First-principles data

| Formula | Space group | Case | Method | Remark | Result |
|---|---|---|---|---|---|
| Li2ZnTiH8 | P-1 | +1.5% uniaxial strain along [001] | GGA-PBEsol | - | hole mass (harmonic mean over directions) 1.182 m_e; energy relative to the unstrained cell 0.014 meV/atom; uniaxial stress, positive in tension 0.310 GPa |
| MgGeSn4O6 | P4mm | at 4.5 GPa | rev-vdW-DF2 | doubtful: the gap is so narrow that the bands may be inverted | hole mass (harmonic mean over directions) 1.197 m_e |
| monoclinic Ge3Si3N8 | Pm | -3% biaxial strain in the (001) plane, other dimensions held | GGA-PBE | doubtful | hole mass (harmonic mean over directions) 8.890 m_e |
| trigonal Mo4SSe5Te2 | P3m1 | P3m1 order with 12% unlike pairs | PBE+D3(BJ) | - | hole mass (harmonic mean over directions) 0.965 m_e |